Computed values

With PBEsol, we obtain for ZnIn2Se3S in Cm a polycrystalline longitudinal elastic wave velocity vl of 3.602 km/s, a shear sound speed (polycrystalline) of 2.000 km/s and a Debye temperature from elastic constants of 224.5 K.

With PET-OMAD-S (machine-learned potential), we obtain for RuRhZnSn in F-43m a polycrystalline longitudinal elastic wave velocity vl of 5.239 km/s, a shear sound speed (polycrystalline) of 2.796 km/s and a Debye temperature from elastic constants of 380.0 K.

With EAM (force field), we obtain for FeMoTa₂ in Fm3̄m a polycrystalline longitudinal elastic wave velocity vl of 4.354 km/s, a shear sound speed (polycrystalline) of 2.058 km/s and a Debye temperature from elastic constants of 276.9 K.

Calculations on Li4Mg4BiAs3 in P-43m with PBEsol yield a polycrystalline longitudinal elastic wave velocity vl of 4.869 km/s, a shear sound speed (polycrystalline) of 2.964 km/s and a Debye temperature from elastic constants of 354.1 K.

Calculations on MgLuScB6 in P-6m2 with PBEsol yield a polycrystalline longitudinal elastic wave velocity vl of 8.500 km/s, a shear sound speed (polycrystalline) of 5.518 km/s and a Debye temperature from elastic constants of 833.9 K.

With PET-MAD-S 1.6 (machine-learned potential), we obtain for AgCl₆Fr₂Sc in Fm3̄m a polycrystalline longitudinal elastic wave velocity vl of 3.208 km/s, a shear sound speed (polycrystalline) of 1.808 km/s and a Debye temperature from elastic constants of 194.8 K.

With EAM (force field), we obtain for Al₂CoCu in Fm3̄m a polycrystalline longitudinal elastic wave velocity vl of 4.433 km/s, a shear sound speed (polycrystalline) of 1.957 km/s and a Debye temperature from elastic constants of 277.3 K.

Calculations on As₂La₂SSc₄ in Cm with PBEsol yield a polycrystalline longitudinal elastic wave velocity vl of 4.536 km/s, a shear sound speed (polycrystalline) of 2.543 km/s and a Debye temperature from elastic constants of 296.0 K.

With PBEsol, we obtain for GeSe₂Sn₂Te₂ in C2/m a polycrystalline longitudinal elastic wave velocity vl of 3.254 km/s, a shear sound speed (polycrystalline) of 1.456 km/s and a Debye temperature from elastic constants of 162.4 K.

With PBEsol, we obtain for Co₃O₁₂Te₄Zn in P1̄ (remark: not the ground state) a polycrystalline longitudinal elastic wave velocity vl of 5.216 km/s, a shear sound speed (polycrystalline) of 2.787 km/s and a Debye temperature from elastic constants of 409.5 K.

With PBEsol, we obtain for Mg₆SSe₄Te in Cm a polycrystalline longitudinal elastic wave velocity vl of 4.542 km/s, a shear sound speed (polycrystalline) of 2.139 km/s and a Debye temperature from elastic constants of 240.2 K.

With PBEsol, we obtain for HfIr₆Sc₃Zr₂ in Cmmm a polycrystalline longitudinal elastic wave velocity vl of 4.619 km/s, a shear sound speed (polycrystalline) of 2.361 km/s and a Debye temperature from elastic constants of 307.7 K.

With r2SCAN, we obtain for AlGa₃InP₅ in Imm2 a polycrystalline longitudinal elastic wave velocity vl of 6.188 km/s, a shear sound speed (polycrystalline) of 3.571 km/s and a Debye temperature from elastic constants of 425.5 K.

With PBEsol, we obtain for GeMoNb₂Si in Pmc2₁ a polycrystalline longitudinal elastic wave velocity vl of 6.660 km/s, a shear sound speed (polycrystalline) of 3.758 km/s and a Debye temperature from elastic constants of 499.1 K.

Calculations on Co₃Cu in R3̄m with PBEsol yield a polycrystalline longitudinal elastic wave velocity vl of 6.072 km/s, a shear sound speed (polycrystalline) of 3.203 km/s and a Debye temperature from elastic constants of 484.9 K.

With PBEsol, we obtain for NiPt₅ in Pm a polycrystalline longitudinal elastic wave velocity vl of 4.228 km/s, a shear sound speed (polycrystalline) of 1.801 km/s and a Debye temperature from elastic constants of 248.6 K.

With PBEsol, we obtain for HfTiNiSi2 in Pmc21 a polycrystalline longitudinal elastic wave velocity vl of 6.267 km/s, a shear sound speed (polycrystalline) of 3.620 km/s and a Debye temperature from elastic constants of 491.2 K.

Calculations on Ba₃Bi₂Cl₃SbSr₃ in Cm with PBEsol yield a polycrystalline longitudinal elastic wave velocity vl of 2.596 km/s, a shear sound speed (polycrystalline) of 1.396 km/s and a Debye temperature from elastic constants of 140.1 K.

Calculations on CoMoTaTi in F4̄3m with SevenNet-0 (machine-learned potential) yield a polycrystalline longitudinal elastic wave velocity vl of 5.062 km/s, a shear sound speed (polycrystalline) of 1.949 km/s and a Debye temperature from elastic constants of 266.2 K.

With EAM (force field), we obtain for PtNi3 in R-3m a polycrystalline longitudinal elastic wave velocity vl of 4.757 km/s, a shear sound speed (polycrystalline) of 2.283 km/s and a Debye temperature from elastic constants of 339.0 K.

With PBEsol, we obtain for RhNi5Cu6 in P2/m a polycrystalline longitudinal elastic wave velocity vl of 5.512 km/s, a shear sound speed (polycrystalline) of 2.671 km/s and a Debye temperature from elastic constants of 400.4 K.

Calculations on C₃FeLa₃ in Cmcm with PBEsol yield a polycrystalline longitudinal elastic wave velocity vl of 4.322 km/s, a shear sound speed (polycrystalline) of 1.841 km/s and a Debye temperature from elastic constants of 237.4 K.

Calculations on irarsite (AsIrS) in P2₁3 with PET-OMAD-S (machine-learned potential) yield a polycrystalline longitudinal elastic wave velocity vl of 5.432 km/s, a shear sound speed (polycrystalline) of 3.153 km/s and a Debye temperature from elastic constants of 412.6 K.

With r2SCAN, we obtain for AlIn₅Sb₆ in P31m a polycrystalline longitudinal elastic wave velocity vl of 3.794 km/s, a shear sound speed (polycrystalline) of 2.105 km/s and a Debye temperature from elastic constants of 215.1 K.